At the HSE06+D3(BJ) level, W2Se3Te (Cm) shows a cell volume per atom of 20.1 A^3/atom.
According to HSE06, KInO2 (P63/mmc) (+1% biaxial strain in the (11-20) plane) has a calculated band gap of 3.60 eV.
At the rVV10 level, monoclinic GeFBr (C2/m, #12) shows a wavenumber of the lowest-lying optical phonon at the Brillouin zone centre (negative if imaginary) of 40.37 1/cm.
According to LDA, cubic RhMnTiGe (F-43m, #216) (remark: without LO-TO splitting) has a highest optical phonon frequency at Γ of 265 1/cm.
According to r2SCAN, hexagonal yttrium sulfofluoride (P6_3mc, #186) has a wavenumber of the lowest-lying optical phonon at the Brillouin zone centre (negative if imaginary) of 63.08 1/cm, a mean high-frequency relative permittivity of 4.211, an orientationally averaged refractive index in the long-wavelength limit of 2.052 and a refractive index difference ne − no of 0.067.
At the PBEsol level, cubic ordered HgTe0.25S0.75 (P-43m, #215) shows a cell volume per atom of 27.7 A^3/atom.
According to SG4, hexagonal GaBaSi (P-6m2, #187) has a formation energy per atom of -0.51 eV per atom.
According to r2SCAN, tetragonal BiHfTi2 (P4/mmm, #123) has a wavenumber of the lowest-lying optical phonon at the Brillouin zone centre (negative if imaginary) of 100.0 1/cm.